DFT results

## Al2Cu5Ni (P4/mmm, no. 123), neutral Al vacancy (V_Al) (next to 8 Cu and 4 Ni), 32 atoms per supercell, pure elements as reference
PET-OMat-S (machine-learned potential) results
defect formation enthalpy ΔH_f: 2.59 eV

## Zn4Pd2Y (P4_2/mnm, no. 136), (100) surface, 11.0 Å thick layer
DFT-PBEsol results
electronic density of states near the Fermi level (within about 0.2 eV): 0.476 states/eV per atom

## ZrY3O (Pm-3m, no. 221), neutral O vacancy (V_O), 40 atoms per supercell, pure elements as reference
DFT-PBEsol results
defect formation enthalpy ΔH_f: 6.18 eV

## BaNCOI (Pnma, no. 62), (001) surface, 17.7 Å thick layer
DFT (r2SCAN) results
calculated bandgap: 4.68 eV

## Ir4MgCd2Si (Amm2)
DFT (r2SCAN) results
atomic volume: 15.1 Å³/atom

## NbWGe4 (C2/m), (100) surface, 12.5 Å film
WC results
remark: doubtful: it includes the strain energy of another functional's geometry
surface energy: 1.58 J/m²

## Co2HfSc (P4/mmm, no. 123), (110) surface, 4.4 Å thick layer
PBEsol+SOC results
remark: doubtful: it includes the strain energy of another functional's geometry
surface energy: 1.79 J/m²

## PtRh3 (I4/mmm, no. 139), (100) surface, 3.8 Å thick layer
DFT-PBEsol results
work function Φ: 5.49 eV

## Fe2Y3B2N3 (I4/mmm, no. 139), (100) surface, 5.1 Å thick layer
vdW-DF2 results
remark: doubtful: it includes the strain energy of another functional's geometry
surface energy: 2.08 J/m²

## Rh2Ta (Cmcm, no. 63)
vdW-DF2 results
calculated bandgap: 0.00 eV

## RuMnTa2 (P4/mmm, no. 123), (110) surface, 8.7 Å thick layer
optPBE-vdW results
work function Φ: 4.74 eV

## antifluorite diberyllium carbide
WC results
Hill-averaged Poisson ratio: 0.091
longitudinal wave speed c_L in a polycrystal: 14.43 km s⁻¹
transverse wave speed c_T in a polycrystalline solid: 9.680 km s⁻¹
Debye temperature from elastic constants: 1663 K
observed: Poisson's ratio 0.1